crystal; case; functional; remark; log10 of the Ru(0001)/Si3N4 uptake rate ratio at 150 °C
bare Ru(0001) versus amorphous Si3N4 with 4.3 NH2 and 4.3 NH per nm²; "initial uptake of bis(ethylcyclopentadienyl)ruthenium after the inhibitor butanoic acid (100 Pa; a layer with a one-molecule gap in each cell wherever it stays), precursor at 10 Pa"; transition-state theory on rev-vdW-DF2//r2SCAN+rVV10 (no better than guessing on published processes); "this method missed its lab check on sticking probabilities; first steps on ideal surfaces, not a film's selectivity; one patch of a glass that a learned potential made; the slab has a lower form; this approach missed its lab check on selectivity; uptake on Ru(0001) is rough; uptake on Si3N4 may be too high"; 18.1